{"compound": "Si(111) with one F bonded to every outermost Si atom", "system": "etch step (*Si)3Si• + CH2F2(g) → (*Si)3SiF + CH2F(g) (the dangling bond taking F from CH2F2), 1.15 nm² cell", "method": "HSE06-D3(BJ)//r²SCAN+rVV10", "remark": "not checked against measurements", "binding energy of the reactant on the surface before reaction (negative if bound) [eV]": -0.22, "overall reaction energy, separated reactants to separated products [eV]": -0.38, "E(adsorbed products) − E(separated reactants) [eV]": -0.48, "energy to desorb the gaseous product [eV]": 0.10}